Calculated properties

r2SCAN meta-GGA predicts that Si substituting for P in Ta2AsP (Imm2) (1 in 9) (remark: doubtful: it includes the strain energy of another functional's geometry) has a substitution energy of 1.51 eV.
DFT (PBEsol) gives Al2Bi3Ga3O12 (R3) a hole mass (harmonic mean over directions) of 2.950 m_e.
DFT (PBEsol) predicts that Al6O (R-3m) has a formation energy of -0.41 eV per atom.
DFT (PBE) predicts that a neutral Sb-on-Al antisite (next to 1 As and 3 Sb) in Al2AsSb (R3m) (28-atom cell, from the pure elements) has a formation energy of 1.98 eV.